Simulation summary

Task: estimate the DFT (r2SCAN) result for tetragonal Mg2SrNSb (P4/mmm) (remark: doubtful: the cell and its end members may not have kept one structure).
Answer: mixing energy relative to Sr3NSb and Mg3NSb in the Pm-3m structure 127.1 meV per atom